First-principles data

Formula, Theory, Remark, Result
a-In18Ge30Te52 (at.%), r2SCAN with HSE06's shift, "a learned potential made the glass; this method failed a lab check: Tauc gap, between like materials", calculated optical band gap Eg from the Tauc plot 0.475 eV
a-Al0.53La0.19Y0.18Hf0.1O1.11N0.29, r2SCAN with HSE06's shift, a learned potential made the glass, calculated optical band gap Eg from the Tauc plot 4.31 eV; n at 633 nm 1.972
amorphous Sn54Mg25Hf16In5 oxide, r2SCAN+rVV10, a learned potential made the glass, density 6.533 g cm⁻³; elastic modulus 133 GPa; average cation coordination number 5.78; avg. bond length 2.078 Å; formation energy relative to the pure elements -2.33 eV atom⁻¹
"a-ZrO2–Y2O3 (87.6 mol% ZrO2, 12.4 mol% Y2O3)", r²SCAN, a learned potential made the glass, static relative permittivity 20.7